{"formula": "Ag3Cs3P2", "sg": "R-3m", "xc": "hybrid DFT (HSE06)", "net magnetization [μB/atom]": 0.00}